DFT results

With PBEsol+DMFT at 600 K with a fixed double counting, we obtain for tetragonal FeCoBe₂ (space group P4/mmm) a magnetic-ion contribution to the states at the poorer edge of the DMFT gap (0 if there is no gap or a wide band sets it) of 0.00 %.